Within HSE06@PBE, SnGeO₄ (space group #88) is found to have a calculated smallest direct gap of 3.047 eV.